DFT results

BaIrInGe (P4/nmm) / DFT-r2SCAN / energy width ΔE of the hyperbolic window 0.23 eV / mean imaginary dielectric constant ε₂ due to interband transitions at wavelengths of 800 to 2500 nm 23